Calculated properties

At the harmonic transition-state theory on rev-vdW-DF2 level, Mo(NH)F* → Mo(NH)* + F* on the Mo/N-terminated β-Mo2N(001) surface (remark: this method missed its lab check on barriers) shows a log10(kf/s⁻¹) at 200 °C of -1.0, a log10(kf/s⁻¹) at 300 °C of 1.4 and a log10(kf/s⁻¹) at 400 °C of 3.2. At the DD-PBE0 on HSE06 geometries level, a Ga_i center in zinc blende GaP (space group F-43m) (charge +2, spin 1/2, about Td symmetry, nucleus: P with 4 Ga at 2.34 to 2.37 Å, 5.96 Å from the atom with the most spin, mean of 12 alike) (remark: the isotropic part lacks core polarization) shows an isotropic ³¹P hyperfine coupling constant of 7.01 MHz and a dipolar ³¹P hyperfine coupling T (A∥ = A_iso + 2T) of 3.03 MHz.